Simulation summary

Task: estimate the PBEsol result for a free-standing 2D crystal of BiSbI6 (in-plane ε_xx = ε_yy = -0.8%).
Answer: mean distance to the nearest neighbour 3.019 Å, height between the outermost atoms 3.588 Å, shortest distance from I to its first shell of neighbours 3.012 Å and longest distance from I to its first shell of neighbours 3.070 Å